Calculated properties

We ran the study of doping limits (r2SCAN+rVV10, against HSE06's band edges) on CuAlTe2 (I-42d) and found that its CBM energy minus n-type Fermi-level pinning energy is 1.43 eV, its p-type doping limit relative to the valence band maximum is -0.33 eV and its minimum of the electron and hole doping limits is -0.33 eV.
We ran the study of doping limits (r2SCAN, against HSE06's band edges) on Cu3VSe2S2 (Cmm2) and found that its CBM energy minus n-type Fermi-level pinning energy is -0.01 eV, its p-type doping limit relative to the valence band maximum is -0.60 eV and its larger of the n-type and p-type doping limits is -0.01 eV.
When SnZnAsP (I2_12_12_1, #24) is calculated with the study of doping limits (r2SCAN, against HSE06's band edges), the CBM energy minus n-type Fermi-level pinning energy is -0.06 eV and the p-type doping limit relative to the valence band maximum is -0.10 eV.
We ran the study of doping limits (r2SCAN+rVV10, against HSE06's band edges) on Ag2SrGeSe4 (I222, #23) and found that its CBM energy minus n-type Fermi-level pinning energy is 0.85 eV and its p-type doping limit relative to the valence band maximum is -1.11 eV.
When Ga2Sr5As6 (Pbam, #55) is calculated with the study of doping limits (r2SCAN, against HSE06's band edges), the CBM energy minus n-type Fermi-level pinning energy is -0.33 eV.
When CdAl4As4S (R3m) is calculated with the study of doping limits (r2SCAN+rVV10, against HSE06's band edges), the CBM energy minus n-type Fermi-level pinning energy is 0.578 eV and the p-type doping limit relative to the valence band maximum is 0.47 eV.
When MgSeO3 (C2/c) is calculated with the study of doping limits (r2SCAN, against HSE06's band edges), the CBM energy minus n-type Fermi-level pinning energy is 1.87 eV and the p-type doping limit relative to the valence band maximum is 0.94 eV.
We ran the study of doping limits (r2SCAN, against HSE06's band edges) on In2Ba2O5 (Ima2, #46) and found that its CBM energy minus n-type Fermi-level pinning energy is -0.33 eV, its p-type doping limit relative to the valence band maximum is 0.23 eV and its minimum of the electron and hole doping limits is -0.33 eV.